First-principles data

Cl substituting for Si at the Σ5 (310)[001] symmetric tilt grain boundary in fluorite CoSi2 (1.12 solute atoms/nm²) was studied in DFT-PBEsol (remark: not checked against measurements; a lower structure may exist), where its segregation energy relative to the equivalent site in bulk CoSi2 (negative if bound), most stable site equals -2.03 eV.